Computed values

[r2SCAN] P on Si's site near the interface of Si4O5N2 on Si(001), 7.7 Å into the Si from interface 1 (remark: one site in one model; shallow levels aren't counted): equilibrium charge state for any Fermi level position in the Si gap = 1 e
[r2SCAN with half a core hole] amorphous ternary oxide containing indium and gallium in a mole ratio of 1 to 2, O atom (neighbours Ga at 1.80 Å (which has 4 O), Ga at 1.86 Å (5 O), In at 2.33 Å (6 O); 2.6 Å from the defect) at an O vacancy (charge 0; the missing O was bonded to 3 Ga; nearest metals Ga at 1.6 Å, Ga at 2.0 Å, Ga at 2.1 Å, In at 3.3 Å and Ga at 3.4 Å) (remark: such values missed their lab check; a learned potential made the glass; includes a lasting rearrangement of the glass): O K-edge absorption onset shift relative to the same atom without the defect = -0.57 eV, O K-edge absorption centroid shift relative to the same atom without the defect = -0.44 eV
[r2SCAN+rVV10//rev-vdW-DF2] reaction Ni(tmeda)Cl2* → Ni(CH3N(CH2)CH2CH2N(CH3)CH3)Cl2* + H* on Al-terminated NiAl(100), tmeda: tetramethylethylenediamine (remark: this method puts whole depositions too far uphill; may be bound too weakly, as this method favours another spin): ΔE_rxn (species adsorbed separately) = -0.92 eV
[r2SCAN on HSE06 geometries] wurtzite GaN [P63mc, No. 186], iridium incorporated on the gallium sublattice, charge +1, spin 1/2, about Cs symmetry, nucleus: Ga with 4 N at 1.93 to 1.99 Å, 3.19 Å from the atom with the most spin, mean of 2 alike (remark: the isotropic part lacks core polarization; in a test radical the isotropic part was over 25% off the all-electron value): ⁶⁹Ga isotropic hyperfine coupling = -15.6 MHz, axial hyperfine coupling constant b of ⁶⁹Ga (with A∥ = a + 2b) = 1.06 MHz
[PBEsol] Co/Ag(111) (single adatom, 1.5% biaxial tensile strain) (remark: not checked against measurements): ΔE_hop, easy direction = 0.071 eV
[harmonic transition-state theory on RPBE//rev-vdW-DF2] CH3NH2_ads → CH3NH_ads + H_ads on silicon-terminated Mo5Si3(110): base-10 logarithm of the forward reaction rate constant in s⁻¹ at 200 °C = 4.3, base-10 logarithm of the forward reaction rate constant in s⁻¹ at 300 °C = 5.7, base-10 logarithm of the forward reaction rate constant in s⁻¹ at 400 °C = 6.7, log10 kb (s⁻¹ per site, unit coverages) at 300 °C = -1.3, log10 of the reactive sticking coefficient at 300 °C = -8.2
[r2SCAN molecular dynamics] WSe2, recoiling W atom, 2H polytype, bonded to 6 Se, 150-atom cell at 0 K, at r2SCAN+rVV10's lattice, kicked about 3° off [10-10], 65° from pointing at a bonded neighbour, on a line that passes 1.5 Å from the W atom 2.9 Å ahead (remark: not checked against measurements; from the kinematics of one head-on collision with a free atom): lowest H ion impact energy that can deliver the threshold recoil for any residual damage = 1310 eV, lowest He ion impact energy that can deliver the threshold recoil for any residual damage = 340 eV, lowest B ion impact energy that can deliver the threshold recoil for any residual damage = 135 eV, lowest F ion impact energy that can deliver the threshold recoil for any residual damage = 83.6 eV, lowest Ar ion impact energy that can deliver the threshold recoil for any residual damage = 48.4 eV, lowest As ion impact energy that can deliver the threshold recoil for any residual damage = 34.5 eV
[ωB97M-V/SMD//B3LYP-D4 with 12 explicit outer waters and a learned potential's vibrations] the aqueous conversion of [Zn(C5H7NO4)(H2O)4] (octahedral, singlet, ligand bound by 1 amine N and 1 carboxyl O) to [Zn(C5H7NO4)(H2O)2] (trigonal bipyramidal, singlet, ligand bound by 1 amine N and 2 carboxyl O), balanced by liquid water; ligand, in any protonation state: L-glutamate (remark: not checked against measurements; unsure by about 10 kJ/mol): ΔG° at 25 °C = 12.0 kJ mol⁻¹
[HSE06 on r2SCAN geometries] amorphous ternary oxide containing indium and gallium in a mole ratio of 3 to 1, O atom (bonded to 4 In; 3.76 Å from the defect) at interstitial H (charge +1; as a hydroxyl; nearest metals Ga at 2.5 Å, In at 2.6 Å, In at 2.9 Å, In at 3.0 Å and In at 3.1 Å) (remark: such values missed their lab check; a learned potential made the glass; the sign means little, as η is near 1): nuclear quadrupole coupling constant C_Q of ¹⁷O = 2.17 MHz
[r2SCAN+rVV10] a free-standing (010) film of 6 cation layers cut from antipolar orthorhombic (Pbca) ZrO2, indexed on a 10.1 × 5.3 × 5.1 Å cell, with 2 HF taken up on each face per 51 Å² cell (remark: not checked against measurements): surface relaxation of the metal-layer spacing d_1,2 compared with the bulk crystal (first layer outermost, mean of both surfaces) = -1.2 %, surface relaxation of the metal-layer spacing d_2,3 compared with the bulk crystal (first layer outermost, mean of both surfaces) = 0.4 %, surface relaxation of the metal-layer spacing d_3,4 compared with the bulk crystal (first layer outermost, mean of both surfaces) = -0.2 %
[HSE06 on r2SCAN geometries] amorphous Ga2O3, Ga atom (bonded to 4 O; 3.34 Å from the defect) (the higher in coupling of 2 such) at an O vacancy (charge 0; the missing O was bonded to 3 Ga; nearest metals Ga at 1.4 Å, Ga at 1.5 Å, Ga at 2.3 Å, Ga at 3.3 Å and Ga at 3.3 Å) (remark: such values missed their lab check; a learned potential made the glass): ⁷¹Ga QCC (C_Q) = 12.2 MHz
[r2SCAN molecular dynamics] bare monoclinic WO3(001), recoil ejection of WO from the surface, kick along the outward normal to the group WO as a whole, which has 5 W-O bonds to the surface and whose W lies 1.65 Å below the highest atom, 1.08 nm² cell at 0 K, one trajectory after a recoil of 13.67 eV, the departing fragment being the kicked atoms with any ligands that hung on them, less any that have broken away (remark: may be off, as the trajectory didn't conserve energy well): magnetic moment within the departing fragment's atomic spheres at 15.33 fs = 0.00 μ_B, magnetic moment within the departing fragment's atomic spheres at 31.24 fs = 0.00 μ_B, magnetic moment within the departing fragment's atomic spheres at 52.18 fs = 0.00 μ_B, magnetic moment within the departing fragment's atomic spheres at 80.25 fs = 0.00 μ_B, magnetic moment within the departing fragment's atomic spheres at 107.25 fs = 0.00 μ_B, magnetic moment within the departing fragment's atomic spheres at 137.25 fs = 0.00 μ_B
[HSE06] periclase (MgO), oxygen interstitial, N↑ − N↓ equivalent to 1 μB at q = -1 and 0 μB at q = -2 (remark: one charge is never the lowest (negative U)): mass-weighted displacement ΔQ between charge states -1 and -2 = 4.98 amu^½ Å, peak atomic displacement for the -1/-2 charge-state pair = 0.87 Å
[r2SCAN] amorphous ternary oxide containing gallium and zinc in a mole ratio of 2 to 1, O atom (bonded to 3 Ga; 3.27 Å from the defect) at an O vacancy holding two H (charge +2; as one H on metal and a hydroxyl; the missing O was bonded to 2 Ga and 2 Zn; nearest metals Ga at 1.9 Å, Zn at 1.9 Å, Ga at 2.4 Å, Zn at 2.5 Å and Zn at 3.3 Å) (remark: such values missed their lab check; a learned potential made the glass): nuclear quadrupole coupling constant C_Q of ¹⁷O = 4.92 MHz, electric field gradient asymmetry parameter = 0.24
[RPBE] SnO2 [P42/mnm, No. 136], rutile-type, (110)[001] shear, all other stress components relaxed (remark: the same calculation in r2SCAN missed its lab check): ideal shear strength (ISS) taken as the first peak in true stress = 16.0 GPa
[r2SCAN] monoclinic HfO2 [P21/c, No. 14], defect pair of an interstitial copper atom and lanthanum incorporated on the hafnium sublattice, charge +2, atom: O with 1 Cu at 1.80 Å, 2 Hf at 2.18 to 2.25 Å and 1 La at 2.46 Å, 1.8 Å from the defect: ground-state Bader charge of O = -1.15 e, Δq_Bader(O) relative to the pristine bulk = 0.15 e
[HSE06//r2SCAN+rVV10] clean amorphous Al2O3 surface after O-to-S exchange at 9.9 sites per nm², reaction O(surface) + H2S(g) → S(surface) + H2O(g), cell area 1.11 nm² (remark: not checked against measurements; a rebuilt layer, which a real surface needn't reach; one patch of a glass that a learned potential made; the slab may be too thin): average reaction energy from zero to this coverage = 0.65 eV, avg. reaction energy, initial coverage 7.2 nm⁻², final coverage as stated = 0.85 eV
[ωB97X-D3(BJ)] gas-phase TS for protolytic formation of Ru(CH3O)F4 from RuF5 and CH3OH with release of HF, quartet path: r_Ru–F (breaking bond) = 2.10 Å, Ru-F Mayer bond order (breaking bond) = 0.44, r_H–O (breaking bond) = 1.37 Å, H-O Mayer bond order (breaking bond) = 0.28, d(Ru–O) of the forming bond = 1.94 Å, Mayer bond order of the developing ruthenium–oxygen bond = 0.77
[r2SCAN] Sb at the Σ17 (530)[001] symmetric tilt boundary in bcc Mo, preferred segregation site, areal solute density 1/0.87 nm⁻²: closest Sb-Mo separation at the solute atom = 2.75 Å, Sb solute charge from Bader analysis = -0.45 e, atomic volume of the Sb solute (Voronoi) = 18.5 Å³
[r2SCAN+rVV10] Ge(100)-p(2×2) (clean, buckled dimers), band of the skeletal bend at N bonded to two C and Ge (mixed with the Ge-N stretch of N bonded to two C and Ge; skeletal bend at Ge bonded to three Ge and N; one mode per cell) at the reacting site after the step Hf(NMe2)4 → Hf(NMe2)3* + NMe2*, simulation cell of 1.3 nm² (remark: the product may have lower forms): wave number (harmonic) = 355 cm^-1, harmonic frequency with H replaced by D = 309 cm^-1
[binary-encounter-Bethe (BEB) theory on G0W0 levels//ωB97X-D3(BJ)] gaseous ScH(NHMe)2, name: hydridobis(methylamido)scandium (remark: not checked against measurements): maximum total electron ionization cross section σ_max = 16.4 Å², E(σ_max) for electron-impact ionization = 72 eV
[HSE06] 2H-AlN, defect pair of calcium incorporated on the aluminum sublattice and beryllium incorporated on the aluminum sublattice, charge -1, spin 1/2, about C1 symmetry, nucleus: N with 4 Al at 1.86 to 1.90 Å, 2.82 Å from the atom with the most spin: isotropic hyperfine parameter A_iso of ¹⁴N = 2.17 MHz, ¹⁴N anisotropic hyperfine constant b (A∥ = a + 2b) = 1.78 MHz, ¹⁴N nuclear quadrupole coupling constant = -0.20 MHz, asymmetry parameter η = 0.77, ∫(ρ↑ − ρ↓) dV over the atom's Voronoi cell = 0.029 electrons, local s-channel spin population (PAW-sphere projection) = 0.001 electrons
[harmonic transition-state theory on rev-vdW-DF2] reaction HCOOH* → HCOO* + H* on Ru(10-15) precovered with 1.2 DMBD per nm², 1.69 nm² cell, dmbd: 2,3-dimethylbutadiene (remark: this method missed its lab check on clean surfaces' barriers; an adsorbed state may be short-lived): base-10 logarithm of the forward reaction rate constant in s⁻¹ at 200 °C = 10.6, base-10 logarithm of the forward reaction rate constant in s⁻¹ at 300 °C = 11.2, base-10 logarithm of the forward reaction rate constant in s⁻¹ at 400 °C = 11.7
[optB88-vdW//rev-vdW-DF2] elementary step N(CH3)2* → CH3N* + CH3* on the Al-terminated D0₂₃-ZrAl3(110) slab (remark: the same calculation in rev-vdW-DF2 missed its lab check): forward activation barrier from the adsorbed reactant = 2.08 eV